Calculated properties

With r2SCAN+rVV10, we obtain for V3GeSi5 [I4mm, #107] a density of states within about 0.2 eV of the Fermi level of 0.386 states/eV per atom.

With PBEsol, we obtain for BeCu2SiS4 [Ama2, #40] a mean electron mass of 0.47 electron masses.

With optB88-vdW, we obtain for HfTiNi [Pnma, #62] (remark: doubtful: the average over energy may be far from the value at the Fermi level itself, and can even change the other way) a density of states within about 0.4 eV of the Fermi level of 1.021 states/eV per atom.

With PBEsol, we obtain for Co2Ni3 [Immm] (on the lattice of Rh2Ni3) a computed band gap of 0.0 eV.

Calculations on IrTaO4 [P2/c] with PBEsol (remark: without LO-TO splitting) yield a top optical phonon of 767 cm⁻¹.

With optB88-vdW, we obtain for Cu2HgO3 [C2/m, #12] (remark: doubtful: it includes the strain energy of another functional's geometry) an energy of formation of -0.6 eV per atom.

With r2SCAN, we obtain for AuAg6 [R-3m] (at 10 GPa) a lattice constant a of 4.510 Å, a lattice constant c of 19.31 Å, a density of 12.36 g/cm³ and a mean distance to the nearest neighbour of 2.750 Å.

Calculations on NbB2 [P63/mmc, #194] (constrained to the WB2 lattice) with SCAN yield a density of states within about 0.4 eV of the Fermi level of 0.117 states/eV per atom.

Calculations on Ba2SrRuS6 [I4/m, #87] (at 3 GPa) with PET-OMat-S (machine-learned potential) yield a volume of 24 Å³ per atom.

Calculations on C3H3BrN2O3 [P21/m, #11] (ε_biax = +1% in the (001) plane, all other strains zero) with LDA yield a computed band gap of 3.2 eV.

Calculations on SnGeSeTe [R3m, #160] with rVV10 yield a computed smallest direct gap of 0.483 eV.

With MS0, we obtain for Hf3Zr3RuSb2 [P-62m, #189] a volume of 21 Å³ per atom.